Computed values

At the r2SCAN with a full core hole level, an O atom (neighbours In at 2.10 Å (which has 5 O), In at 2.22 Å (6 O), In at 2.24 Å (5 O), In at 2.39 Å (6 O)) in amorphous form of InGaZnO$_{4}$ (defect-free, quenched sample 2, 1 eV broadening, energy scale calibrated to ZnO's measured peak) (remark: not checked against measurements; a learned potential made the glass) shows an O K-edge absorption cross section at the 1st of 4 peaks of 1.39 Mb, a peak absorption cross section at the oxygen K edge (2nd peak out of 4) of 0.66 Mb, an O K-edge absorption cross section at the 3rd of 4 peaks of 0.72 Mb and a σ$_{abs}$ at the 4th of 4 O K-edge maxima of 0.33 Mb. According to r2SCAN with a full core hole, an O atom (neighbours In at 2.12 Å (which has 4 O), In at 2.19 Å (5 O), In at 2.26 Å (4 O), In at 2.46 Å (5 O); 2.33 Å from the defect) at an O vacancy (charge 0; the missing O was bonded to 4 In; nearest metals In at 1.5 Å, In at 2.1 Å, In at 2.2 Å, In at 2.6 Å and Zn at 3.7 Å) in amorphous 5:1:6 indium-gallium-zinc oxide (1 eV broadening, energy scale calibrated to ZnO's measured peak) (remark: not checked against measurements; a learned potential made the glass) has an O K-edge absorption cross section at the 1st of 3 peaks of 1.06 Mb, a peak absorption cross section at the oxygen K edge (2nd peak out of 3) of 0.69 Mb and an O K-edge absorption cross section at the 3rd of 3 peaks of 0.87 Mb.